At the PBEsol on HSE06 geometries level, the Fe_Ga–Zn_Ga complex in GaN (charge -1, spin 5/2, about Cs symmetry, nucleus: Ga with 4 N at 1.94 to 1.95 Å, 3.19 Å from the atom with the most spin, mean of 2 alike, the lower in isotropic coupling's size of 2 such) shows a nuclear quadrupole coupling constant (NQCC) of gallium-69 of -1.83 MHz and a N↑ − N↓ in the atom's Voronoi cell of 0.013 electrons.